According to r²SCAN+rVV10, a single Cl atom adsorbed on Cu(100) has a nearest-neighbour distance to Cu at the preferred adsorption site of 2.46 angstrom, an elevation above the unadsorbed surface's outermost atom at the energetically lowest site of 1.70 angstrom, a Bader partial charge at the energetically preferred site of -0.58 e and an absolute value of the Hirshfeld-projected spin moment on the adatom, most stable site of 0.00 μ_B.